Simulation summary

| Formula | Space group | System | Functional | Density of states within about 0.4 eV of the Fermi level [states/eV per atom] |
|---|---|---|---|---|
| Zr3O | No. 163 | on the lattice of Ti3O | PBEsol | 0.505 |